Calculated properties

gas-phase reaction Hf(NH2)(NMe2)3 → Hf(NH2)(NMe2)2 + NMe2 by r²SCAN-D4//PBE0-D3(BJ) (remark: not checked against measurements) → bond dissociation enthalpy at 298 K 359.5 kJ mol⁻¹
wurtzite GaN doped with 33.3% Dy on the cation sites, stress-free, one quasi-random Ga32Dy16N48 cell, uniform polarization reversal through the layered hexagonal structure by HSE06 on r²SCAN+rVV10 geometries (remark: not checked against measurements) → activation barrier for ferroelectric switching 268.0 meV per formula unit
wurtzite GaN(0001) thin-film capacitor with its top and bottom Ir(111) electrodes shorted together, 8 cation planes thick, fcc Ir strained to fit the film, abrupt single-domain model by r²SCAN+rVV10 (remark: not checked against measurements) → mid-film out-of-plane polarization as a fraction of the bulk value 101 %
adsorption structure of N2H4 on bare, non-hydroxylated α-Al2O3(0001), coverage 0.73 per nm², intact by r²SCAN+rVV10 → adsorption energy, defined as E(adsorbate/surface) − E(surface) − E(free adsorbate) -2.04 eV
α-quartz SiO2 [P3221], vacancy of Si, charge -1, spin 1/2, about C1 symmetry, nucleus: O with 1 O at 1.44 Å and 1 Si at 1.74 Å, part of the defect, 2.92 Å from the atom with the most spin by DD-PBE0 on HSE06 geometries (remark: this charge is never the stable one) → ¹⁷O isotropic hyperfine coupling constant -0.51 MHz, anisotropic ¹⁷O hyperfine coupling constant b (A∥ = a + 2b) -0.75 MHz, ¹⁷O quadrupole coupling constant -20.8 MHz, net spin within the atom's Voronoi cell 0.000 electrons
Nb [Im-3m], dissolved Mo by PBEsol on r²SCAN geometries (remark: the same calculation in r2SCAN missed its lab check on differences between solutes) → equilibrium activation enthalpy of vacancy-assisted diffusion, with its most stable site as the zero of energy 4.01 eV
non-crystalline Ga2O3, O vacancy (charge +1; the missing O was bonded to 3 Ga; nearest metals Ga at 1.7 Å, Ga at 1.7 Å, Ga at 1.8 Å, Ga at 3.7 Å and Ga at 3.7 Å) by r²SCAN (remark: not checked against measurements; a learned potential made the glass; this form is never the stable one in HSE06) → overall ESR hyperfine broadening from In, Ga and H nuclei (standard deviation σ) 73.8 mT, second-moment width √M2 of the full In, Ga and H ESR hyperfine envelope omitting the nucleus with the largest share of M2 45.0 mT, participation ratio P of the spin distribution (~180-atom cell, whole cell = 1) 0.045
non-crystalline InGaZnO4, O atom (bonded to 1 Ga and 2 Zn; 3.46 Å from the defect) at an O vacancy (charge +2; the missing O was bonded to 1 Ga and 2 Zn; nearest metals Zn at 2.3 Å, Zn at 3.0 Å, Ga at 3.4 Å, Zn at 3.5 Å and Ga at 3.6 Å) by r²SCAN (remark: not checked against measurements; a learned potential made the glass; includes a lasting rearrangement of the glass; without the cell's charged background, about 0.2 eV higher per unit of positive charge; with the core hole its sign may differ) → O 1s XPS binding energy shift (initial-state approximation) referenced to the mean of all O sites in the defect-free film -0.32 eV, O 1s binding energy shift in the initial-state approximation, relative to the same atom without the defect 0.06 eV